First-principles data

A defect pair of a tantalum substitutional on hafnium and a strontium substitutional on hafnium in hafnium dioxide [Pca21, #29] (charge 0, spin 1/2, about C1 symmetry, nucleus: O with 1 O at 2.08 Å, 2 Hf at 2.08 Å and 1 Sr at 2.32 Å, with the most spin) was studied in r2SCAN on HSE06 geometries (remark: this charge is never the stable one; the electron may be partly the host's own; in a test radical the isotropic part was over 25% off the all-electron value), where its isotropic ¹⁷O HFCC equals -84.7 MHz and its ¹⁷O anisotropic HFCC A_aniso (A∥ = A_iso + 2A_aniso) equals -91.4 MHz.